Within r2SCAN+rVV10, the reaction O-H* + ZnEt2 → O-ZnEt* + C2H6 (first ligand exchange) on monoclinic HfO2(-111), hydroxylated with 2.3 nm⁻² terminal OH, 2.3 nm⁻² bridging OH and 2.3 nm⁻² H2O (lateral cell area of 1.31 nm²) (remark: not checked against measurements; other bonds change too) is found to have an energy change on going from the separated reactants to the separated products of -1.38 eV, a reaction energy excluding product desorption (separated reactants to adsorbed products) of -1.68 eV and a desorption energy of the gaseous product of 0.30 eV.
the reaction CHC(CH)O* → CHCO* + CH* on Al/Ru-terminated RuAl(110) was studied in rev-vdW-DF2 (remark: not checked against measurements), where its reaction energy at infinite separation of the adsorbed species equals -0.67 eV.
The reaction Zn-O + HBr → Zn-Br + H-O of one molecule with one Zn-O bond in amorphous InGaZnO4 (at one 2.01 Å bond picked as typical, with the attacked Zn bonded to 4 O, and the leaving O to 2 Zn and 2 In at angles of 107°, 118° and 127° to the bond) was studied in r2SCAN on r2SCAN+rVV10 geometries (remark: the same calculation in r2SCAN+rVV10 missed its lab check on reaction energies; a learned potential made the glass; other bonds change too; the search is unsure in glasses with a metal; the molecule falls apart with no barrier), where its product-state energy with the free molecule plus empty glass as the zero of energy (negative = more stable) equals 1.47 eV.
Within PBE0-D3(BJ) on r2SCAN+rVV10 geometries, the reaction Si-N + HCl → Si-Cl + H-N of one molecule with one Si-N bond in Si4O5N2 in non-crystalline form (lowest-lying among such bonds considered) (remark: the same calculation in r2SCAN+rVV10 missed its lab check on reaction energies; a learned potential made the glass) is found to have a product-state energy with the free molecule plus empty glass as the zero of energy (negative = more stable) of -1.79 eV.
The reaction CH3* + H* → CH4(g) (recombinative desorption) at two bonded surface atoms (In-CH3 and N-H) on otherwise unpassivated InN(11-20) surface (lateral cell area of 1.40 nm²) was studied in HSE06-D3(BJ)//r2SCAN+rVV10 (remark: not checked against measurements; the surface rearranged as it relaxed), where its reaction energy ΔEr to the isolated products equals 1.16 eV, its ΔEr to the adsorbed product state, prior to desorption equals 0.84 eV and its desorption energy of the gaseous product equals 0.32 eV.
The reaction SiH2Cl* → SiHCl* + H* (decomposition of an adsorbed fragment; the group's H moves to a surface Si atom that is three or more bonds from its site, and its Si atom bonds to a surface Si atom that is two bonds from its site) at the two atoms of one dimer (Si-SiH2Cl and Si-Cl) on otherwise uncovered Si(001)-2×1 surface, one Ge atom buried just below the reacting site (lateral cell area of 2.36 nm²) was studied in RPBE//r2SCAN+rVV10 (remark: not checked against measurements; a bare dimer is flat rather than buckled in some state; the reference surface relaxed to a lower form), where its reaction energy equals -0.32 eV and its reaction energy to the product, at the best site found equals -0.86 eV.
Within optB88-vdW//rev-vdW-DF2, CH3CH2I(ads) → CH2CH2I(ads) + H(ads) on Ru(0001) at a Cl precoverage of 5.9 nm⁻² (lateral cell area: 1.02 nm²) (remark: not checked against measurements) is found to have a reaction energy at infinite separation of the adsorbed species of 0.62 eV.
Within optB88-vdW//rev-vdW-DF2, the reaction SiBr2N(CH3)2* → N(CH3)2* + SiBr2* on Si-terminated Mo5Si3(110) (remark: not checked against measurements) is found to have a reaction energy at infinite separation of the adsorbed species of -0.58 eV.
Within optB88-vdW//rev-vdW-DF2, the reaction COH* → CO* + H* on Al/Cu-terminated η2-CuAl(001) (axes b < c < a) (remark: not checked against measurements) is found to have a reaction energy at infinite separation of the adsorbed species of -0.85 eV.
Within optB88-vdW//rev-vdW-DF2, SiFI* → SiF* + I* on Si-terminated HfSi(210) (b < c < a) (remark: not checked against measurements) is found to have a reaction energy at infinite separation of the adsorbed species of -0.10 eV.
Within rev-vdW-DF2, MoF6(ads) → MoF5(ads) + F(ads) on Mo(110) at a B precoverage of 23.2 nm⁻² (lateral cell area: 1.12 nm²) (remark: this method puts whole depositions too far uphill; a ligand has nearly left the adsorbed molecule) is found to have a reaction energy at infinite separation of the adsorbed species of -1.71 eV.
Within r2SCAN+rVV10//rev-vdW-DF2, the reaction Mo(N(CH3)2)4* → Mo(CH3NCH2)(N(CH3)2)3* + H* on Si-terminated tetragonal MoSi2(112) (remark: this method puts whole depositions too far uphill) is found to have a reaction energy at infinite separation of the adsorbed species of -0.35 eV.
Within rev-vdW-DF2, the SiF3CH3* fragmentation step giving CH3* + SiF3* on a Ti5Si3(0001) slab with an Si/Ti mixed termination (remark: not checked against measurements; the program warned about an electronic state) is found to have a reaction energy at infinite separation of the adsorbed species of -1.00 eV.
Within optB88-vdW//rev-vdW-DF2, the reaction Hf(cyclo[CCHCHCHCH])Cl* → Hf(cyclo[CCHCHCHCH])* + Cl* on Hf/N-terminated HfN(100) (remark: this method puts whole depositions too far uphill) is found to have a reaction energy at infinite separation of the adsorbed species of 0.90 eV.
the Co(CH2CHCH2)(CO)2* fragmentation step giving Co(CH2CHCH2)(CO)* + CO* on a CoSi2(110) slab with an Co/Si mixed termination was studied in RPBE//rev-vdW-DF2 (remark: this method puts whole depositions too far uphill), where its reaction energy at infinite separation of the adsorbed species equals -0.38 eV.
the dissociation of adsorbed PF3 into adsorbed PF2 and F on Ni/Si-terminated NiSi(010) (b < a < c setting) was studied in r2SCAN+rVV10//rev-vdW-DF2 (remark: not checked against measurements), where its reaction energy at infinite separation of the adsorbed species equals -1.21 eV.
Within optB88-vdW//rev-vdW-DF2, N2O* dissociation to N2* and O* on the Ir(111) surface at a Cp precoverage of 1.9 nm⁻² (lateral cell area: 1.61 nm²) (remark: not checked against measurements; the layer rearranges into a lower form than its reference; the layer has a lower arrangement that the search missed) is found to have a reaction energy at infinite separation of the adsorbed species of -2.05 eV.
The reaction La-O + H2 → La-H + H-O of one molecule with one La-O bond in amorphous La2Si2O7 (lowest found in a search over such bonds) was studied in rev-vdW-DF2 on r2SCAN+rVV10 geometries (remark: the same calculation in r2SCAN+rVV10 missed its lab check on reaction energies; a learned potential made the glass; the search is unsure in glasses with a metal; the attacked bond doesn't fully break), where its product-state energy with the free molecule plus empty glass as the zero of energy (negative = more stable) equals -0.13 eV.
the reaction SiH2I2* → SiHI2* + H* on Si-terminated PtSi(011) (axes b < a < c) precovered with 3.8 CH2CHCH2 per nm² (lateral cell area: 1.58 nm²) was studied in r2SCAN+rVV10//rev-vdW-DF2 (remark: not checked against measurements), where its reaction energy at infinite separation of the adsorbed species equals -0.60 eV.
Within RPBE//rev-vdW-DF2, dissociation of adsorbed O2 into 2 adsorbed O atoms on Rh(211) at a Cl precoverage of 5.6 nm⁻² (lateral cell area: 1.07 nm²) (remark: not checked against measurements; an adsorbed state may be short-lived) is found to have a reaction energy at infinite separation of the adsorbed species of -1.45 eV.
The reaction Si-C + HCl → Si-Cl + H-C of one molecule with one Si-C bond in hydrogenated amorphous silicon carbide (SiC:H) with 42% H (modelled as Si40C44H60) (mean over 3 typical bonds) was studied in r2SCAN+rVV10 (remark: this method missed its lab check on reaction energies; the glass is a bond-switching model; many such bonds gave no path), where its product-state energy with the free molecule plus empty glass as the zero of energy (negative = more stable) equals 0.84 eV.
Within rev-vdW-DF2, H transfer to the surface (SiH3CH3* → SiH2CH3* + H*) on the Si-terminated NbSi2(10-12) slab with a preadsorbed Br layer of 6.5 atoms nm⁻² (lateral cell area: 1.53 nm²) (remark: not checked against measurements; the surface itself rearranges; an adsorbed state may be short-lived) is found to have a reaction energy at infinite separation of the adsorbed species of -0.14 eV.
Within HSE06-D3(BJ)//r2SCAN+rVV10, the etch step (*C)SiH3 + *Si-H → *C-*Si + SiH4(g), where the two that stay were already bonded before the step (SiH4 leaving, with a neighbour's H; once the site has reacted with 2 H2) on 4H-SiC(0001) surface with each topmost Si atom terminated by one H atom (0.98 nm² slab model) (remark: r2SCAN+rVV10 missed its lab check on desorption; may include the relief of strain in an etched pit; on the hexagonally stacked one of this polytype's two terraces) is found to have a reaction energy for infinitely separated products of 1.45 eV.
Within optB88-vdW//rev-vdW-DF2, the reaction iPr-amd* → CH3CH(CH3)NC(CH3)NC(CH3)CH3* + H* on Al-terminated Ni2Al3(10-11) (iPr-amd: N,N'-diisopropylacetamidinate) (remark: not checked against measurements) is found to have a reaction energy at infinite separation of the adsorbed species of -0.19 eV.